Calculations on In2Al3P2Sb3 (space group R3m) with PET-MAD-S 1.6 (machine-learned potential) yield an elastic constant C44 of 25.16 GPa, a Poisson's ratio (Hill average) of 0.286, a Vickers hardness (empirical estimate) of 4.178 GPa, a longitudinal speed of sound in a polycrystal of 4.569 km/s, a transverse speed of sound in a polycrystal of 2.503 km/s and an elastic Debye temperature of 274.4 K.
With MACE-MPA-0 (machine-learned potential), we obtain for β-CuGaO₂ ((010)-plane biaxial strain: -0.8%) an energy relative to the unstrained cell of 0.519 meV/atom and a mean in-plane stress, positive in tension of -0.802 GPa.